DFT results

Ti2Ge3 (space group Immm)
functional: DFT (r2SCAN)
mean energy for a set of vacant lattice sites: 0.92 eV

ZrFe3 (space group P6_3/mmc, hexagonal)
functional: r²SCAN+rVV10
crystal density: 7.59 g/cm³
signed distance to the hull of all other phases (positive above): 25 meV/atom
atomization energy per atom: 5.32 eV atom⁻¹
density of states at the Fermi level: 0.48 per eV per atom

KY7Mo8F48 (space group P-1)
functional: r²SCAN+U
crystal density: 3.70 g/cm³
signed distance to the hull of all other phases (positive above): 80 meV/atom

TlCu4Se3(001) (space group P4/mmm, tetragonal), different surface termination
functional: DFT (PBEsol)
specific surface energy: 0.34 J m-2

chalcopyrite CuAlSe2 (space group I-42d, tetragonal)
functional: hybrid DFT (HSE06)
lowest antisite pair formation energy: 1.34 eV

rhombohedral BiAlO3 (space group R3c)
functional: DFT (r2SCAN)
B0: 133 GPa

Mg2FeIr5B2 (space group P4/mbm)
functional: r²SCAN+rVV10
site magnetic moment (max.): 3.25 Bohr magnetons
μ0M: 0.00 T
magnitude of the spin polarization at the Fermi level: 0.00 %
ferromagnetic stabilization energy relative to the lowest competing magnetic order: -27 meV per magnetic atom

2H-WSe2
functional: r²SCAN+D4
enthalpy of formation: -0.62 eV atom⁻¹
experiment: formation enthalpy -190.2 kJ/mol (298.15 K, third-law evaluation of vapour pressures at 1173-1423 K, uncertainty 10 kJ/mol, Knudsen effusion)

LaCd3As3 (space group Ama2, orthorhombic)
functional: hybrid DFT (HSE06)
calculated band gap Eg: 0.95 eV

CaCu2O4 (space group I4_1/a, tetragonal)
functional: a search for hops corrected in HSE06 (with a learned potential, which alone relaxed some or all structures)
O vacancy migration barrier along the lowest-energy path (HSE06): 1.37 eV

NdIn3Al8Sb12(001) (space group P1, triclinic)
functional: DFT (r2SCAN)
specific surface energy: 0.63 J m-2

spinel CdSc2Se4(311)
functional: r²SCAN+rVV10
specific surface energy: 0.74 J m-2

LaAu3Si2 (space group C2/m, monoclinic)
functional: r²SCAN+rVV10
shear modulus: 33 GPa
Young's modulus: 91 GPa

MoRu7 (space group P-6m2, hexagonal), F in an interstitial position (F(i))
functional: DFT (r2SCAN)
Eb of one added F atom: -2.08 eV
lattice volume expansion due to a single fluorine interstitial: 13.1 Å3
difference in total cell magnetic moment (with minus without one interstitial F atom): 0.00 Bohr magnetons

Sc3Co2Ga9(001) (space group Immm, orthorhombic)
functional: RPBE
ΔE_H (RPBE): -0.04 eV
RPBE adsorption energy of OH: -1.01 eV
energy of adsorption of H minus that of OH using the Hammer–Hansen–Nørskov revised PBE (RPBE) functional: 0.97 eV

ZrZn8Si7Sb4As12 (space group P1, triclinic)
functional: r²SCANh
enthalpy of formation: -0.23 eV atom⁻¹

BaHf(BO3)2 (space group R-3c, rhombohedral)
functional: DFT (r2SCAN)
crystal density: 5.53 g/cm³
signed distance to the hull of all other phases (positive above): -35 meV/atom
atomization energy per atom: 6.99 eV atom⁻¹

NdCrB4 (space group Pbam, orthorhombic)
functional: r²SCAN+rVV10
remark: 4f moments left out
magnetic moment: 0.00 Bohr magnetons per atom

Cu3Se2S (space group Imm2)
functional: r²SCAN+rVV10
crystal density: 5.58 g/cm³
signed distance to the hull of all other phases (positive above): 22 meV/atom
atomization energy per atom: 3.69 eV atom⁻¹
density of states at the Fermi level: 0.77 per eV per atom

CsBiHgSe3 (space group Cmcm, orthorhombic)
functional: r²SCAN+rVV10
crystal density: 6.78 g/cm³
signed distance to the hull of all other phases (positive above): 9 meV/atom
atomization energy per atom: 2.74 eV atom⁻¹

BeCdGe2P4(101) (space group I-42m, tetragonal)
functional: DFT (r2SCAN)
remark: may be polar
specific surface energy: 0.95 J m-2

Y2NiS(010) (space group Cmcm, orthorhombic), spin-unpolarized
functional: DFT (r2SCAN)
workfunction: 2.80 eV

monoclinic As2Se3
functional: hybrid DFT (HSE06)
calculated Eg (direct): 2.25 eV
calculated band gap in the presence of spin-orbit coupling: 1.98 eV
experiment: optical gap 2.0 eV (monoclinic, single crystal, 10 K, direct-transition fit to absorption edge); As2Se3 (phase not stated): smallest direct gap 2.0 eV (single crystal, 300 K, optical absorption)

CuBe2GaTe4 (space group I-4, tetragonal)
functional: hybrid DFT (HSE06)
calculated Eg (direct): 1.84 eV
calculated band gap in the presence of spin-orbit coupling: 1.35 eV

Mn2CoSn(100) (space group Imm2, orthorhombic)
functional: DFT (r2SCAN)
specific surface energy: 1.30 J m-2

KBaTa2O6 (space group Fm-3m, cubic)
functional: r²SCAN+rVV10
crystal density: 8.04 g/cm³
signed distance to the hull of all other phases (positive above): -1 meV/atom
atomization energy per atom: 6.83 eV atom⁻¹
density of states at the Fermi level: 0.17 per eV per atom

Tl2MnGeTe4 (space group I-42m, tetragonal)
functional: DFT (r2SCAN)
B0: 24 GPa

Pd2Bi3Te(0001) (space group P-3m1, trigonal)
functional: DFT (r2SCAN)
r²SCAN adsorption energy of H: 0.51 eV
r²SCAN adsorption energy of O: 1.49 eV
difference in adsorption energies (H minus O) at the r²SCAN level: -0.98 eV

Tm13In2 (space group P-1, triclinic)
functional: DFT (r2SCAN)
crystal density: 9.24 g/cm³
signed distance to the hull of all other phases (positive above): 54 meV/atom
density of states at the Fermi level: 0.90 per eV per atom

Ag2AlBO4 (space group I-4, tetragonal)
functional: hybrid DFT (HSE06)
calculated band gap Eg: 2.47 eV

2-MnP4 (space group P-1, triclinic)
functional: DFT (r2SCAN)
enthalpy of formation: -0.35 eV atom⁻¹

Sc3As2Se (space group Immm, orthorhombic)
functional: DFT (r2SCAN)
magnetic moment: 0.00 Bohr magnetons per atom